{"compound": "Ge1 Si1 W1", "space_group": "Cmme", "system": "superlattice with a 2 + 2 repeat", "method": "DFT (LDA)", "mean distance from Ge to its 10 nearest neighbours [Å]": 2.660}